First-principles data

Within r2SCAN meta-GGA, Sc₄Ti₃O₁₂ in P1, #1 is found to have a distance between the nearest titanium and oxygen atoms of 1.86 Å and a distance between the nearest scandium and oxygen atoms of 2.04 Å.
Within r2SCAN meta-GGA, Cd₂OS in I4̄2d, #122 is found to have a distance between the nearest cadmium and oxygen atoms of 2.21 Å and a distance between the nearest cadmium and sulfur atoms of 2.54 Å.
Cu₂CdSnTe₂Se₂ in Fmm2, #42 was studied in r2SCAN+rVV10, where its distance between the nearest copper and selenium atoms equals 2.43 Å, its distance between the nearest copper and tellurium atoms equals 2.55 Å, its distance between the nearest tin and selenium atoms equals 2.61 Å and its distance between the nearest cadmium and selenium atoms equals 2.67 Å.
Within r2SCAN+rVV10, AgAlTeS in Cc, #9 is found to have a distance between the nearest aluminum and sulfur atoms of 2.27 Å, a distance between the nearest silver and sulfur atoms of 2.55 Å and a distance between the nearest aluminum and tellurium atoms of 2.60 Å.
Within r2SCAN+rVV10, Ag(AsF₆)₂ in P1̄, #2 is found to have a distance between the nearest arsenic and fluorine atoms of 1.69 Å and a distance between the nearest silver and fluorine atoms of 2.11 Å.
Within r2SCAN meta-GGA, Sr₁₂Al₁₄O₃₃ in I4̄, #82 is found to have a distance between the nearest aluminum and oxygen atoms of 1.72 Å and a distance between the nearest strontium and oxygen atoms of 2.27 Å.
SrBe2N2 in I4/mcm was studied in r2SCAN meta-GGA, where its distance between the nearest beryllium and nitrogen atoms equals 1.62 Å and its distance between the nearest strontium and nitrogen atoms equals 2.81 Å.
Within r2SCAN meta-GGA, SrV₂SiO₈ in P3̄, #147 is found to have a distance between the nearest vanadium and oxygen atoms of 1.64 Å, a distance between the nearest silicon and oxygen atoms of 1.77 Å and a distance between the nearest strontium and oxygen atoms of 2.66 Å.
Sr(HSeO3)2 in P-1 was studied in r2SCAN+rVV10, where its distance between the nearest hydrogen and oxygen atoms equals 0.99 Å, its distance between the nearest selenium and oxygen atoms equals 1.66 Å and its distance between the nearest strontium and oxygen atoms equals 2.52 Å.
Sm₃OsO₇ in Cmcm, #63 was studied in r2SCAN meta-GGA, where its distance between the nearest osmium and oxygen atoms equals 1.95 Å and its distance between the nearest samarium and oxygen atoms equals 2.27 Å.
TaO in Pm3̄m, #221 was studied in r2SCAN meta-GGA, where its distance between the nearest tantalum and oxygen atoms equals 2.10 Å.
Within r2SCAN meta-GGA, rutile CrO₂ is found to have a distance between the nearest chromium and oxygen atoms of 1.88 Å.
Within r2SCAN meta-GGA, Ca₃Hf₂ZrN₆ in C2/m, #12 is found to have a distance between the nearest hafnium and nitrogen atoms of 2.24 Å, a distance between the nearest zirconium and nitrogen atoms of 2.25 Å and a distance between the nearest calcium and nitrogen atoms of 2.47 Å.
Within r2SCAN meta-GGA, ZnSc₂GeO₆ in R3, #146 is found to have a distance between the nearest germanium and oxygen atoms of 1.86 Å, a distance between the nearest zinc and oxygen atoms of 1.98 Å and a distance between the nearest scandium and oxygen atoms of 2.06 Å.
Within r2SCAN+U, SrLaCoO₄ in I4mm, #107 is found to have a distance between the nearest cobalt and oxygen atoms of 1.90 Å, a distance between the nearest lanthanum and oxygen atoms of 2.41 Å and a distance between the nearest strontium and oxygen atoms of 2.48 Å.
Within r2SCAN+U, O'3-NaNiO₂ is found to have a distance between the nearest nickel and oxygen atoms of 1.90 Å and a distance between the nearest sodium and oxygen atoms of 2.31 Å.
Within r2SCAN meta-GGA, Ba₂Gd(BO₃)₂Cl in P2₁/m, #11 is found to have a distance between the nearest boron and oxygen atoms of 1.35 Å, a distance between the nearest gadolinium and oxygen atoms of 2.29 Å, a distance between the nearest barium and oxygen atoms of 2.63 Å and a distance between the nearest barium and chlorine atoms of 3.20 Å.
Sr₃MgSb₂O₉ in P3̄m1, #164 was studied in r2SCAN meta-GGA, where its distance between the nearest antimony and oxygen atoms equals 1.92 Å, its distance between the nearest magnesium and oxygen atoms equals 2.04 Å and its distance between the nearest strontium and oxygen atoms equals 2.77 Å.
Within r2SCAN meta-GGA, ThAgPO in P4/nmm, #129 is found to have a distance between the nearest thorium and oxygen atoms of 2.40 Å and a distance between the nearest silver and phosphorus atoms of 2.67 Å.
AgSbSeS in R3m, #160 was studied in r2SCAN+rVV10, where its distance between the nearest antimony and selenium atoms equals 2.53 Å and its distance between the nearest silver and sulfur atoms equals 2.65 Å.
Sr₄Ta₂O₉ in P6₃/m, #176 was studied in r2SCAN meta-GGA, where its distance between the nearest tantalum and oxygen atoms equals 1.89 Å and its distance between the nearest strontium and oxygen atoms equals 2.46 Å.
Within r2SCAN meta-GGA, GaCr₅Se₈ in F4̄3m, #216 is found to have a distance between the nearest gallium and selenium atoms of 2.46 Å and a distance between the nearest chromium and selenium atoms of 2.48 Å.
Within r2SCAN+rVV10, MgCl₂·H₂O in Pnma, #62 is found to have a distance between the nearest oxygen and hydrogen atoms of 0.97 Å, a distance between the nearest magnesium and oxygen atoms of 1.99 Å, a distance between the nearest hydrogen and chlorine atoms of 2.22 Å and a distance between the nearest magnesium and chlorine atoms of 2.48 Å.
RbErO₂ in R3̄m, #166 was studied in r2SCAN meta-GGA, where its distance between the nearest erbium and oxygen atoms equals 2.28 Å and its distance between the nearest rubidium and oxygen atoms equals 2.90 Å.